Hf$_2$CN$_4$ [P$\bar{3}$m1] was studied in TPSS, where its atomic volume equals 12.3 Å^3/atom.

Within revTPSS, ScMnRh$_2$ [P4/mmm] is found to have a net magnetization of 1.09 Bohr magnetons per atom.

LaPdSiN [P4/nmm] was studied in r2SCAN+SOC, where its atomic volume equals 16.7 Å^3/atom.

Within BLYP, Nb$_2$MoZn [P4/mmm] is found to have a lowest zone-center optical phonon frequency (negative if imaginary) of 120.0 cm-1.

Rh$_2$CdCu$_3$ [Cmmm] was studied in r2SCAN+D3(BJ), where its atomic volume equals 13.3 Å^3/atom.

Al$_3$PBi$_2$ [P3m1] was studied in SevenNet-l3i5 (machine-learned potential), where its lowest zone-center optical phonon frequency (negative if imaginary) equals 22.52 cm-1.

27R-SiC [R3m] (+1.6% biaxial strain in the (0001) plane, other dimensions held) was studied in PBEsol, where its ε$_s$ equals 10.8. When unstrained SiC (4H, P63mc) is measured, the static permittivity is 9.66 (300 K).

Within PBEsol, LiYS$_2$ [I4$_1$/amd] (biaxial ε$_∥$ = +0.8%, (001) plane) (remark: without LO-TO splitting) is found to have an ω$_{max}$(Γ) of 278 cm-1.

Within r²SCAN, MgRuGa [Pmmm] (biaxial ε$_∥$ = +1.6%, (100) plane) is found to have an atomic volume of 18.4 Å^3/atom.

BeHg$_2$MgTe$_4$ [I$\bar{4}$] was studied in HSE06, where its calculated density equals 6.309 g/cm^3, its mean nearest-neighbour distance equals 2.596 Å, its a equals 6.285 Å, its lattice parameter c equals 12.59 Å and its average of the 4 shortest interatomic distances from the Be site equals 2.460 Å.

Within rVV10, MoCo [Pmma] is found to have a DOS within ~0.4 eV of E$_F$ of 1.069 states/eV per atom.

Ag$_2$ZnPbS$_4$ [I$\bar{4}$] was studied in r²SCAN, where its lowest zone-center optical phonon frequency (negative if imaginary) equals 30.82 cm-1, its direction-averaged lattice contribution to the thermal conductivity at 300 K equals 1.066 W/mK, its lattice thermal conductivity perpendicular to the c axis at 300 K equals 1.107 W/mK, its κ$_{ph}$ ∥ c at 300 K equals 0.983 W/mK and its orientation-averaged phonon thermal conductivity at 300 K for isotopically pure material equals 1.069 W/mK.

Within HSE06, ZrTaTi$_2$Ge$_2$ [P4mm] is found to have a DOS within ~0.2 eV of E$_F$ of 0.514 states/eV per atom.

Within PBEsol, ZrSiC$_2$ [P6$_3$mc] is found to have a harmonic mean of the directional hole effective masses of 0.199 m0, a Voigt–Reuss–Hill shear modulus of 43.75 GPa, a Young's modulus (Voigt–Reuss–Hill average) of 120.6 GPa, an elastic constant C$_{11}$ of 274.0 GPa and an elastic constant C$_{12}$ of 94.65 GPa.

Pd$_2$PtCu [P4/mmm] was studied in HSE06, where its computed E$_{gap}$ equals 0.00 eV.

ZrTaSi [P$\bar{6}$2m] was studied in HSE12s, where its computed E$_{gap}$ equals 0.00 eV.